bare Mo(110), reaction [C5H4N]* + Mo(PhEt)2 → [C5H4N]Mo(PhEt)* + PhEt (Mo(PhEt)2 = bis(ethylbenzene)molybdenum) at a full inhibitor layer of pyridine (bound by pyridine → C5H4N* + ½ H2; 4.6 per nm²), 1.54 nm² cell by rev-vdW-DF2//r2SCAN+rVV10 (remark: not checked against measurements; a structure isn't fully relaxed) => reaction energy from the separated reactants to the separated products 1.33 eV